First-principles data

compound	space group	functional	remark	highest phonon wavenumber at q = 0 (without LO–TO splitting) [cm-1]
perovskite MnVO3	Pnma	r2SCAN+U	without LO-TO splitting	740
Tl2BiInS4	R-3m	r2SCAN meta-GGA	without LO-TO splitting	266
Sc4TaNb3O16	Pmm2	r2SCAN meta-GGA	without LO-TO splitting	830
Sn2B3N3F4	P1	HSE06 hybrid DFT	without LO-TO splitting	1384
NaLiZnTe2	P3m1	r2SCAN meta-GGA	without LO-TO splitting	345
Rb2ZrAs2	Ibam	r2SCAN+rVV10	without LO-TO splitting	295
ordered W0.5Mo0.5O3	Pc	r2SCAN+U	without LO-TO splitting	1050
K2Mg3Te4	P1	r2SCAN+rVV10	without LO-TO splitting	310
InSb2Se4Cl	C2/m	r2SCAN meta-GGA	without LO-TO splitting	231
Zn2SiO4	Pmn21	r2SCAN meta-GGA	without LO-TO splitting	950
triclinic WO3	P-1	r2SCANh	without LO-TO splitting	1098
CaLa2Se4	I-42d	HSEsol	without LO-TO splitting	189